First-principles data

With DFT-r2SCAN, we obtain for hexagonal Rh6 Sb3 Si1 Sr1 (space group P-6m2, hexagonal) a stiffness coefficient c11 of 256 GPa, a stiffness coefficient c12 of 115 GPa, a stiffness coefficient c13 of 125 GPa, a stiffness coefficient c33 of 238 GPa and a stiffness coefficient c44 of 85.5 GPa.
With r²SCAN+rVV10 shifted to the HSE06 gap, we obtain for tetragonal Cl2 F2 Hg1 Tl2 (space group I4/mmm, tetragonal) an absorption threshold for vertical transitions at α = 1 μm⁻¹ of 3.91 eV, a theoretical excess of the optical onset over the energy gap of 0.93 eV, an absorption threshold for vertical transitions at α = 10 μm⁻¹ of 3.94 eV, an α_dir(589 nm) of 0.00 per μm and a theoretical maximum power conversion efficiency of a 0.5 μm thick solar cell from direct absorption of 0.1 %.
Calculations on orthorhombic Ba1 Co1 Nd2 O5 (space group Immm, orthorhombic) with r²SCAN+U (remark: 4f levels left out) yield a theoretical energy band gap of 2.2 eV.
With DFT-r2SCAN, we obtain for orthorhombic Co3 Nb1 Ti4 (space group Pmmm, orthorhombic) a B_0 of 142 GPa.
With DFT-HSE06, we obtain for tetragonal ordered Ag2Te0.5S2.5 (space group I4/m, tetragonal) a theoretical SOC-corrected band gap of 0.00 eV.
With DFT-r2SCAN, we obtain for Cr2SbS2 (space group P21/m) a volume per atom of 20 Å3/atom.
With r²SCAN+rVV10, we obtain for Na2AsBr5 (space group C2) a density of states effective mass for electrons of 4.0 mₑ, a conduction-band effective DOS at 300 K of 2e+20 per cm³, an E_CB2 − E_CB1 of 1.35 eV, a hole eff. mass of 2.4 mₑ, a density of states effective mass of holes of 3.6 mₑ and a N_v at 300 K of 1.7e+20 per cm³.
Calculations on monoclinic Ba2 S4 Sn1 (space group P21/m, monoclinic) with r²SCAN+rVV10 yield a ΔE_hull of 8 meV/atom, a cohesive energy E_c of 4.59 eV/atom, a crystal density of 4.22 g/cm^3 and a formation energy E_f calculated with spin–orbit coupling (SOC) of -1.698 eV/atom. In the lab, Ba2 S4 Sn1 (α, monoclinic, P21/c) shows a density of 4.24 g/cm³ (calculated from lattice parameters, X-ray).
Calculations on monoclinic Cd1 F6 K1 Rb2 (space group P21/c, monoclinic) with DFT-r2SCAN yield a μ_0M_s of 0.061 T and a degree of spin polarisation at the Fermi energy of -100 %.
Calculations on orthorhombic Cs1 Mg1 P3 Zn3 (space group Pmm2, orthorhombic) with DFT-HSE06 yield a theoretical E_g^dir of 1.32 eV and a theoretical SOC-corrected band gap of 1.30 eV.
Calculations on BaSrNiZn (space group R3m) with r²SCAN+rVV10 yield an imaginary part of the dielectric constant due to interband transitions at 3 eV of 5.2 and an imaginary part of the dielectric constant due to interband transitions at 5 eV of 1.9.
With DFT-r2SCAN, we obtain for orthorhombic B4 Hf1 Nb3 (space group Pmm2, orthorhombic) an imaginary part of the dielectric constant due to interband transitions at 0.5 eV of 32, an imaginary part of the dielectric constant due to interband transitions at 0.75 eV of 28, an imaginary part of the dielectric constant due to interband transitions at 1 eV of 32, an imaginary part of the dielectric constant due to interband transitions at 1.25 eV of 32, an imaginary part of the dielectric constant due to interband transitions at 1.5 eV of 29 and an imaginary part of the dielectric constant due to interband transitions at 2 eV of 19.
Calculations on orthorhombic Na3 O8 Sr1 (space group Fmmm, orthorhombic) with DFT-r2SCAN yield a reflectance at a wavelength of 450 nm of 2 %, a reflectance at a wavelength of 550 nm of 1 %, a reflectance at a wavelength of 633 nm of 1 % and a reflectance at a wavelength of 650 nm of 1 %.
Calculations on monoclinic Ga2 Mg8 Pd1 (space group C2/m, monoclinic) with DFT-r2SCAN yield a spectral width of the hyperbolic regime of 0.00 eV and a mean interband ε″ (800–2500 nm) of 47.
Calculations on Th6Mn23-type Zr6Fe23 (space group Fm-3m, cubic) with DFT-r2SCAN yield an average QTAIM atomic volume of Zr of 15.6 Å^3 and an average QTAIM atomic volume of Fe of 13.6 Å^3.
Calculations on cubic F6 Sc1 U1 (space group Fm-3m, cubic) with r²SCAN+U yield a magnetic moment at the U site of 2.49 Bohr magnetons.
Calculations on trigonal F6 Li1 Si1 Tl1 (space group P312, trigonal) with DFT-r2SCAN yield a ΔE_hull of 19 meV/atom, a cohesive energy E_c of 4.62 eV/atom, a crystal density of 4.47 g/cm^3 and a formation energy E_f calculated with spin–orbit coupling (SOC) of -3.085 eV/atom.
With DFT-HSE06, we obtain for tetragonal Hg1 N2 Th2 (space group I4/mmm, tetragonal) a theoretical energy band gap of 0.0 eV.
With DFT-r2SCAN, we obtain for Ti3Cu3O (space group Fd-3m) a net spin moment of 0.2 Bohr magnetons per atom.
Calculations on monoclinic PbTeO4 (lead tellurate) (space group C2/c, monoclinic) with DFT-r2SCAN yield a Te–O nearest-neighbor distance of 1.87 Å and a Pb–O nearest-neighbor distance of 2.34 Å.
With DFT-HSE06, we obtain for V2O2F3 (space group Cc) a largest sphere-integrated V moment magnitude of 1.43 Bohr magnetons and a largest sphere-integrated O moment magnitude of 0.11 Bohr magnetons.
With DFT-r2SCAN, we obtain for tetragonal Pd2 Sc3 Zn1 (space group P4/mmm, tetragonal) a per-atom electron population of the occupied Sc(3d) states of 1.9, a barycentre of the filled part of the Sc 3d band referenced to the Fermi energy of -2.10 eV, a per-atom electron population of the occupied Pd(4d) states of 9.3, a barycentre of the filled part of the Pd 4d band referenced to the Fermi energy of -3.70 eV, a per-atom electron population of the occupied Zn(3d) states of 9.9 and a barycentre of the filled part of the Zn 3d band referenced to the Fermi energy of -7.30 eV.
With r²SCAN with spin–orbit coupling, we obtain for monoclinic Mg(ClO4)2·2H2O (space group C2/m, monoclinic) a r²SCAN bandgap including SOC of 6.52 eV.
Calculations on tetragonal Ir1 La1 Sn3 (space group I4mm, tetragonal) with DFT-r2SCAN yield a per-atom electron population of the occupied La(5d) states of 2.1, a barycentre of the filled part of the La 5d band referenced to the Fermi energy of -2.66 eV, a per-atom electron population of the occupied La(4f) states of 0.2, a barycentre of the filled part of the La 4f band referenced to the Fermi energy of -1.41 eV, a per-atom electron population of the occupied Ir(5d) states of 8.2 and a barycentre of the filled part of the Ir 5d band referenced to the Fermi energy of -3.04 eV.